formula  symmetry  case  functional  total magnetic moment per cell [μ_B]  largest on-site spin moment [μ_B]
InTaO₄  C2/m  W_Ta center, sublattice concentration 1/6  WC  1  0.657
two-layer pseudowollastonite (CaSiO₃)  -  Ag_Ca center (site 2 of 2), sublattice concentration 1/6  optB88-vdW  1  0.451